{"formula": "NbCu2Al3", "sg": "P4/mmm", "case": "using the NbPd2Al3 cell parameters", "xc": "PBEsol", "ρλ along the c-axis [10⁻¹⁶ Ω m²]": 11.67}
{"formula": "monoclinic aluminum niobate", "case": "(001)-plane biaxial strain: -1%", "xc": "revPBE0", "calculated minimum vertical band gap [eV]": 6.161}
{"formula": "A15 Ti3Hg", "lab value": "a = 5.189 Å (A15, gamma phase, 540-760 C)", "xc": "PBEsol", "crystal density [g/cc]": 8.514, "⟨d_NN⟩ [angstrom]": 2.636, "a-axis lattice constant [angstrom]": 5.121, "Ti-site bond length averaged over the 14 nearest neighbours [angstrom]": 2.975}
{"formula": "molybdenum trisulfide (MoS3)", "sg": "Imma", "case": "(001)-plane biaxial strain: +1%", "xc": "r²SCAN+SOC", "volume per atom [A^3/atom]": 19.4}
{"formula": "Cd2As3P", "sg": "C2", "xc": "PBEsol", "electron effective mass [m_0]": 0.23}
{"formula": "Rb2HfF4Cl2", "sg": "C2/m", "xc": "SevenNet-0 (machine-learned potential)", "heat of formation [eV atom⁻¹]": -2.98}
{"formula": "Sr2ZnCdO2Te2", "sg": "Cm", "xc": "PBEsol", "m_h* (harmonic average over directions) [m_0]": 0.341, "shear modulus (VRH average) [GPa]": 20.21, "Young's modulus (Voigt–Reuss–Hill average) [GPa]": 53.03, "ω_max(Γ) of the simulation cell [1/cm]": 484.2, "energy relative to the composition-weighted average of SrZnOTe and SrCdOTe in their Cmc21 forms [meV atom⁻¹]": -5.171, "Poisson's ratio (Voigt–Reuss–Hill average)": 0.312}
{"formula": "BaMgPd2In2", "sg": "P-3m1", "xc": "LDA", "minimum optical phonon frequency ω_min at the Γ point (imaginary modes negative) [1/cm]": 65.19}